Simulation summary

* H-covered Ge(100)-p(2×1) with all dimers doubly occupied (one H per dimer Ge), C atom (in C2H5; bonded to 2 H and C, and to Ge of the surface) of the adsorbed product of the step Ge-H* + ZnEt2 → Ge-Et* + ZnHEt, θ = 0.78 nm⁻²: r2SCAN+rVV10 (remark: the product may have lower forms) bond length C-H 1.09 Å, bond length C-C 1.52 Å, bond length C-Ge (to the surface) 1.97 Å, height above the adsorbate-free surface's top heavy atom 1.9 Å
* pristine am-Al2O3 surface, C atom (bonded to 3 H and Si; one of 3 alike) of intact adsorbed SiMe3(NMe2), θ = 0.90 nm⁻²: r2SCAN+rVV10 (remark: one small patch, and a learned potential made the glass; at best metastable, as a reacted form is lower) bond length C-H 1.09 Å, bond length C-Si 1.86 Å, height above the adsorbate-free surface's top heavy atom 2.5 Å